First-principles data

SevenNet-0 (machine-learned potential) run on Sr5O4 in I4/m finished: B0 = 55 GPa
DFT-HSE06 run on argyrodite Li6PO5Br, neutral point defect V_Br, supercell size: 52 atoms, reference: pure elements (remark: doubtful: it includes the strain energy of another functional's geometry) finished: formation energy E_f = 4.37 eV
r²SCAN+SOC run on rock-salt indium(III) arsenide in Fm-3m, neutral point defect Au_i, As-rich environment, 32 atoms per supercell finished: formation energy E_f = 0.11 eV
HISS run on Mg4Au3In in R-3m, (10-10) face, 6.8 Å thick film finished: computed bandgap = 0.00 eV
DFT-HSE06 run on Mg3PdCu in Cmcm, neutral point defect V_Mg (site 3 of 3), supercell size: 30 atoms, reference: pure elements (remark: doubtful: it includes the strain energy of another functional's geometry) finished: formation energy E_f = 1.49 eV
SG4 run on La4RuAu in C2/c, (110) surface, 13.9 Å film (remark: doubtful: it includes the strain energy of another functional's geometry) finished: surface formation energy = 0.74 J m-2
DFT-r2SCAN run on CaGe2As2 in R-3m, sheet, 1 layer finished: VBM depth below vacuum = 4.68 eV
SevenNet-0 (machine-learned potential) run on Rb2Pt3Se4 in Fmmm finished: ΔEf = -0.70 eV/atom
HISS run on VMoMnFeAl in R3m finished: DOS within ~0.4 eV of EF = 0.363 states/eV per atom
DFT-PBEsol run on GeCu2O4 in C2/c, point defect S_O, 1 in every 16 substituted (remark: doubtful: it relaxed to a cell whose proportions differ from the given one's by over 8%) finished: substitutional energy = 2.22 eV
DFT (LDA) run on Ta2PtPd4 in C2/m, (100) face, 8.9 Å thick film finished: vacuum work function = 4.58 eV
r²SCAN+D3(BJ) run on Te2As2Se in R-3m, 2D form, 1L finished: ΔEf = 0.02 eV/atom